Computed values

PET-MAD-S 1.6 (machine-learned potential) gives a neutral Sn vacancy in Sn2Si3Ge5 (space group Cm) (30-atom cell, from the pure elements) a defect formation energy of 2.57 eV.
MACE-MPA-0 (machine-learned potential) gives the point defect V_Ta (q = 0) in rhombohedral TaAlCSi (space group R3m) (supercell size: 28 atoms, reference: pure elements) a defect formation energy of 2.62 eV.
DFT-PBE predicts that the point defect V_Sc (q = 0) (5-fold site) in rhombohedral Y2Sc4O9 (space group R3) (supercell size: 60 atoms, reference: pure elements) (remark: doubtful: it includes the strain energy of another functional's geometry) has a defect formation energy of 11.40 eV.
LAK gives the point defect V_Si (q = 0) (site 1 of 2) in tetragonal GeSi5N8 (space group I-4) (supercell size: 28 atoms, reference: pure elements) (remark: doubtful: it includes the strain energy of another functional's geometry) a defect formation energy of 10.13 eV.
WC predicts that the point defect H_i (q = 0) in fcc Cu (supercell size: 27 atoms, reference: pure elements) (remark: doubtful: it includes the strain energy of another functional's geometry) has a defect formation energy of 0.38 eV.
r²SCAN+rVV10 gives a neutral N vacancy in Hf3N4 (space group Fd-3m) (28-atom cell, N-rich) (remark: doubtful: it includes the strain energy of another functional's geometry) a defect formation energy of 4.56 eV.
DFT (LDA) gives the point defect V_O (q = 0) (4-fold site) in tetragonal WCaBa2O6 (space group I4/m) (supercell size: 30 atoms, reference: pure elements) a defect formation energy of 6.57 eV.
SevenNet-0 (machine-learned potential) predicts that the point defect V_Fe (q = 0) in C16 FeZr2 (supercell of 24 atoms, under zirconium-rich conditions) has a defect formation energy of 0.83 eV.
DFT-r2SCAN gives the point defect Cu_i (q = 0) in hexagonal Cu5Ca (space group P6/mmm) (supercell of 36 atoms, under copper-rich conditions) (remark: doubtful: it includes the strain energy of another functional's geometry) a defect formation energy of 1.09 eV.
PBE+D3(BJ) predicts that the point defect Li_i (q = 0) in orthorhombic HgMgF4 (space group Cmmm) (biaxial ε_∥ = -0.8% on (100) ≡ {110}_tet, 24 atoms/cell, μ_i from the pure elements) (remark: doubtful: it includes the strain energy of another functional's geometry) has a defect formation energy of -2.98 eV.
DFT-PBE predicts that the point defect V_In (q = 0) in hexagonal InSc2 (space group P63/mmc) (supercell of 36 atoms, under scandium-rich conditions) has a defect formation energy of 0.97 eV.
AM05 gives a neutral Al-on-Sc antisite (site 2 of 2) in Sc3Al2N5 (space group R-3m) (40-atom cell, from the pure elements) (remark: doubtful: it includes the strain energy of another functional's geometry) a defect formation energy of 2.11 eV.
DFT-PBEsol gives the point defect P_i (q = 0) in cubic In3AlP4 (space group P-43m) (supercell size: 32 atoms, reference: pure elements) a defect formation energy of 2.84 eV.
DFT-PBE predicts that the point defect V_N (q = 0) (site 5 of 6) in trigonal AlIn5N6 (space group P3m1) (supercell size: 36 atoms, reference: pure elements) (remark: doubtful) has a defect formation energy of 1.31 eV.
DFT-r2SCAN predicts that the point defect Ge_Si (q = 0) in wurtzite SiGe (space group P63mc) (supercell of 36 atoms, under germanium-rich conditions) has a defect formation energy of 0.05 eV.
r²SCAN+rVV10 gives the point defect Ge_Hf (q = 0) in tetragonal HfGeO4 (space group I41/a) (supercell size: 24 atoms, reference: pure elements) (remark: doubtful: it includes the strain energy of another functional's geometry) a defect formation energy of 8.90 eV.
MACE-MPA-0 (machine-learned potential) predicts that a neutral Sn vacancy in HfSn3C4 (space group P-43m) (32-atom cell, from the pure elements) has a defect formation energy of 4.35 eV.
r²SCAN+rVV10 predicts that a neutral Se vacancy (site 2 of 4) in VCrP2Se8 (space group P1) (36-atom cell, from the pure elements) has a defect formation energy of 1.82 eV.
SevenNet-l3i5 (machine-learned potential) predicts that the point defect V_O (q = 0) (next to 1 Pb) in orthorhombic PbSr2O4 (space group Pbam) (supercell size: 28 atoms, reference: pure elements) has a defect formation energy of 3.10 eV.
revTPSS gives the point defect V_N (q = 0) (site 5 of 6) in orthorhombic Al3InSc2N6 (space group Amm2) (supercell size: 24 atoms, reference: pure elements) (remark: doubtful: it includes the strain energy of another functional's geometry) a defect formation energy of 2.71 eV.
PET-MAD-S 1.6 (machine-learned potential) predicts that a neutral Ge vacancy (site 2 of 6) in Si7CGe6 (space group P1) (28-atom cell, from the pure elements) has a defect formation energy of 2.77 eV.
vdW-DF-C09 gives the point defect V_S (q = 0) (3-fold site) in rhombohedral Sb2S3 (space group R-3m) (supercell of 35 atoms, under sulfur-rich conditions) a defect formation energy of 1.72 eV.
DFT-PBEsol gives the point defect H_i (q = 0) in 4H-Ge (supercell size: 32 atoms, reference: pure elements) (remark: doubtful: it includes the strain energy of another functional's geometry) a defect formation energy of 1.08 eV.
DFT-r2SCAN gives the point defect V_O (q = 0) in monoclinic TiSiN2O (space group Cc) (supercell size: 40 atoms, reference: pure elements) a defect formation energy of 5.87 eV.